r²SCAN+rVV10 gives TiMoS4 [P-6m2, no. 187] a near-Fermi-level density of states (DOS, window half-width ≈ 0.4 eV) of 0.168 states/eV per atom.
rev-vdW-DF2 gives Ga substituting for Sn (site 3 of 5) in CuSn5O6 [P4mm] (10% Ga) a near-Fermi-level density of states (DOS, window half-width ≈ 0.4 eV) of 0.174 states/eV per atom.